[RPBE-D3//r2SCAN+rVV10] Hf(NMe2)4 adsorbed on fluorinated rutile SnO2(110), with 4.7 terminal F and 4.7 bridging F per nm², associative (non-dissociative) adsorption at 0.78 nm⁻² (remark: not checked against measurements; a lower structure may have been missed; depends on the slab's thickness; at best metastable, as a reacted form is lower in r2SCAN+rVV10): binding energy to the surface (negative if bound) = -3.07 eV
[LAK on r2SCAN geometries] amorphous 2:3:1 indium-gallium-zinc oxide, O atom (bonded to 1 In and 2 Ga; 2.56 Å from the defect) at interstitial H (charge -1; as H on metal; nearest metals Ga at 1.9 Å, In at 1.9 Å, Ga at 3.0 Å, Ga at 3.2 Å and Ga at 3.3 Å) (remark: such values missed their lab check; a learned potential made the glass; usually not the lowest form at this charge): ¹⁷O quadrupole coupling constant (C_Q) = 4.72 MHz
[DFT-r2SCAN] IrO2 (P4_2/mnm, #136), vacancy-mediated migration of Bi, on the Ir sublattice, in a pair with one Ir vacancy (remark: this method missed its lab check): activation energy for diffusion with a frozen-in vacancy concentration = 4.53 eV
[r2SCAN+rVV10 on rev-vdW-DF2 geometries] bare Al(111), ordered monolayer of the thiol C7H8S (R-SH → RS* + ½ H2, R = benzyl), 3.63 molecules per nm², 1 per cell (remark: not checked against measurements): WF of the uncoated surface = 4.17 eV
[rev-vdW-DF2] reaction SiCH3* + H* → CH4* + Si* on Ni/Si-terminated NiSi(010) (axes b < a < c) (remark: not checked against measurements): surface reaction energy ΔE, each adsorbate in its own cell = 0.57 eV
[rev-vdW-DF2] AlCl3 on Al/Ir-terminated IrAl(110) in the presence of preadsorbed iridium (15.6 × 10¹⁴ atoms/cm²), surface cell area 1.02 nm² (remark: this method missed its lab check on clean surfaces; an adsorbed state may be short-lived): ΔE_ads (negative for stable adsorption) = -2.22 eV, ΔE_ads relative to the clean surface (positive = weaker adsorption) = -0.14 eV
[PBEsol on r2SCAN geometries] Ru2Al3 (I4/mmm, #139), vacancy-mediated migration of Mn, on the Al sublattice, in a pair with one Al vacancy (remark: the same calculation in r2SCAN missed its lab check; an upper bound): activation energy for diffusion with a frozen-in vacancy concentration = 0.84 eV
[DFT-HSE06] monoclinic HfO2, Sr–S defect pair (Sr(Hf)–S(O)), charge +1, spin 1/2, on the O site with 3 Hf at a mean 2.08 Å, about C1 symmetry, nucleus: O with 4 Hf at 2.12 to 2.28 Å, 2.8 Å from the atom with the most spin (remark: this charge is never the stable one): ¹⁷O A_iso = -4.62 MHz, ¹⁷O dipolar hyperfine coupling T (A∥ = a_iso + 2T) = -2.19 MHz, quadrupolar coupling constant χ of oxygen-17 = -1.09 MHz, quadrupolar asymmetry parameter ηQ = 0.42, Voronoi spin population of the atom = 0.013 electrons, site-projected net spin of s character (PAW sphere) = 0.001 electrons